ScTeI in Pmmn, orbitals: I Sc Te by r2SCAN+D4 -> Te p-orbital character of the VBM in the freestanding monolayer 68 %, monolayer CBM I(s) fraction 0.0 %, I p contribution to the monolayer conduction band minimum 3 %, monolayer CBM Sc(s) fraction 0.0 %, contribution of scandium d orbitals to the bottom of the conduction band of an isolated single layer 86 %, monolayer CBM Te(s) fraction 0.0 %